DFT results

* Cd2ZnS2Se in P3m1, at 3 GPa: WC hole mass (harmonic mean over directions) 0.249 m_e
* Cu$_{2}$Au$_{2}$La in No. 139: WC density of states within about 0.2 eV of the Fermi level 0.442 states/eV per atom
* Al$_{5}$In$_{2}$P$_{6}$As in No. 160, (11$\bar{2}$0) in-plane biaxial strain of -0.75%: GGA-PBEsol hole mass (harmonic mean over directions) 0.328 m_e, energy relative to the unstrained cell 1.234 meV/atom, mean in-plane stress, positive in tension -1.174 GPa
* IrNiPd4 in Amm2: GGA-PBEsol (remark: doubtful: two programs disagree under PBEsol) net magnetic moment 0.32 μB per atom
* CoRhSr$_{2}$N in No. 123: HSE06 hybrid DFT calculated band gap 0.00 eV
* AlFe$_{3}$Mg$_{2}$ in No. 166: BLYP (remark: doubtful: it includes the strain energy of another functional's geometry) formation energy -0.06 eV per atom
* Pd2Ni in I4/mmm, spins alternating (110) planes: HSE06 hybrid DFT calculated band gap 0.00 eV
* CuNiCo$_{2}$ in No. 11, +3% axial strain in the [100] direction: GGA-PBEsol net magnetic moment 0.93 μB per atom
* W3Se5Te in Cm: rev-vdW-DF2 volume 21.6 Å³ per atom
* SiSe$_{3}$ in No. 11: DFT-LDA lowest optical phonon at the zone centre (negative if imaginary) 49.75 cm⁻¹
* AlFe$_{2}$S$_{2}$ in No. 139: MS-PBEl formation energy 0.04 eV per atom
* FeNaH$_{3}$ in No. 194, ++−− spin pattern: r2SCAN+SOC largest spin moment on one atom 1.722 μB, largest orbital moment on one atom, in size 0.098 μB
* Cd$_{2}$CaCs$_{2}$Te$_{4}$ in No. 12: HSE06 hybrid DFT calculated band gap 2.35 eV
* AlFe$_{2}$Ti in No. 123, (100) in-plane biaxial strain of -0.75%: HSE06 hybrid DFT net magnetic moment 0.01 μB per atom [expt.: unstrained AlFe2Ti (phase not stated): saturation moment per atom = 0.0275 μB (4.2 K)]
* Ga$_{6}$IrBa in No. 123: SevenNet-0 (machine-learned potential) volume 20.7 Å³ per atom
* CaBi2O6 in P-31m, +1% biaxial strain in the (10-10) plane: mBJ mean electron effective mass 0.57 electron masses